PBEsol (partly with r2SCAN force constants) + T-matrix and Boltzmann transport run on MgO (magnesia), rhenium-for-magnesium substitution, net charge -1 per defect, number density 1 x 10^20/cm^3, scattering by free charge carriers excluded (remark: the same calculation in r2SCAN missed its lab check on dopants that give free carriers) finished: κ_lat at room temperature with the defects modeled as pure mass disorder = 42.1 W/(m K)
r2SCAN+rVV10 on rev-vdW-DF2 geometries run on unfunctionalized RuO2(110), ordered monolayer of the carboxylic acid C5H10O2 (R-COOH → RCOO* + H*, R = butyl, H* on a surface anion), coverage 5.1 molecules nm⁻², 2 per surface cell (remark: not checked against measurements; r2SCAN+rVV10's magnetism here may be an artefact; not every molecule is bonded to the surface; protons moved, so the layer isn't quite the equation's product; without spin, though the layer may be magnetic) finished: ΔE_rxn per molecule (vs uncoated surface + gas, negative if favourable) = -2.19 eV